DFT results

α-cristobalite SiO2(101) with 4.9 single silanols per nm², reaction O-AlEt2* + NH3 → O-AlEt(NH2)* + C2H6 (co-reactant's ligand exchange; following O-H* + AlEt3 → O-AlEt2* + C2H6; the grafted Al is bonded to one O and one OH of the surface), 1.63 nm² cell
functional: RPBE//r²SCAN+rVV10
remark: r2SCAN+rVV10 missed its lab check on barriers
ΔE‡ (from the adsorbed state): 0.97 eV
transition state energy with respect to the isolated reactants: 0.15 eV
activation energy of the reverse reaction starting from the adsorbed products: 0.81 eV

clean Si(001)-(2×1) surface, εxx = εyy = −3.0%, reaction Si2H6(g) → Si2H5* + H* (dissociative adsorption) at the two atoms of one dimer (bare Si and bare Si), A = 2.22 nm² per surface cell
functional: RPBE//r²SCAN+rVV10
remark: r2SCAN+rVV10 missed its lab check on barriers
ΔE‡ (from the adsorbed state): 0.25 eV
transition state energy with respect to the isolated reactants: 0.37 eV
reverse barrier: 1.96 eV
overall barrier height, largest energy difference between any state and a later, higher one: 0.37 eV

amorphous Si₃N₄ film surface with NH₂ and NH site densities of 4.3 and 4.3 nm⁻², respectively, reaction N-H* + Mo(NMe2)4 → N-Mo(NMe2)3* + HNMe2 (Mo(NMe2)4 = tetrakis(dimethylamido)molybdenum), A = 1.16 nm² per cell
functional: rev-vdW-DF2//r²SCAN+rVV10
remark: r2SCAN+rVV10 missed its lab check on barriers; its edge-sharing tetrahedra may be unusually reactive; one patch of a glass that a learned potential made; the adsorbed and transition states count from slightly different forms of the surface; the slab has a lower form
barrier height measured from the adsorbed state: 0.74 eV

TiN(111), with a full layer of O in the places of the next N, and H on one O in three, carrying the product of O-H* + RuO4 → O* and (RuO4·H)*, reaction RuO3(OH)* + H2 → RuHO2(OH)2*, A = 0.93 nm² per cell
functional: rev-vdW-DF2//r²SCAN+rVV10
remark: not checked against measurements; a structure isn't fully relaxed; includes a rearrangement of the surface; the adsorbed molecule has a nearly broken bond; the reference surface relaxed to a lower form
barrier height measured from the adsorbed state: 1.14 eV

non-crystalline HfO₂ with 6.7 surface OH groups per square nanometer, reaction O-H* + SiMe2(NMe2)2 → O-SiMe2(NMe2)* + HNMe2 (SiMe2(NMe2)2 = bis(dimethylamino)dimethylsilane), A = 1.19 nm² per cell
functional: ωB97M-V//r²SCAN+rVV10
remark: r2SCAN+rVV10 missed its lab check on barriers; one patch of a glass that a learned potential made
barrier height measured from the adsorbed state: 0.82 eV
TS energy relative to separated reactants: -0.57 eV

(2×1) phase of H-covered Si(001), reaction PH3(g) + H* → PH2* + H2(g) (exchange with a surface group; the two bonds swap partners) at a surface Ge atom next to Ge, A = 2.36 nm² per surface cell
functional: HSE06-D3(BJ)//r²SCAN+rVV10
remark: not checked against measurements
ΔE‡ (from the adsorbed state): 2.19 eV
transition state energy with respect to the isolated reactants: 1.89 eV
activation energy of the reverse reaction starting from the adsorbed products: 2.33 eV
overall barrier height, largest energy difference between any state and a later, higher one, counting desorption: 2.19 eV

clean Ru(0001), reaction C6H13S* + H2O → HexSH + OH* at a full inhibitor layer of hexanethiol (bound by HexSH → C6H13S* + ½ H2; 5.7 per nm²), A = 1.57 nm² per cell
functional: optB88-vdW//r²SCAN+rVV10
remark: r2SCAN+rVV10 missed its lab check on layers' densities and losses; a higher saddle may lie on the way
barrier height measured from the adsorbed state: 1.27 eV
TS energy relative to separated reactants: 1.01 eV

bare C54-TiSi₂(001) slab, reaction Hf(OiPr)4 → Hf(OiPr)3* + OiPr* (with further changes of bonds; Hf(OiPr)4 = tetraisopropoxohafnium), A = 1.57 nm² per cell
functional: optB88-vdW//r²SCAN+rVV10
remark: r2SCAN+rVV10 missed its lab check on barriers; a higher saddle may lie on the way; a lower path may exist; includes a rearrangement of the surface; other bonds change too; the slab has a lower form
barrier height measured from the adsorbed state: 0.70 eV